## 2×1-reconstructed clean Si(001) surface at +1.5% biaxial in-plane strain, neutral Te atom on Si's site, cell cross-section 2.44 nm² parallel to the surface
r2SCAN+rVV10 results
remark: includes a rearrangement of the surface
average Te–host bond length in the topmost atomic layer: 2.67 Å
mean Te–host bond distance at a fourth-layer site beneath a dimer row: 2.82 Å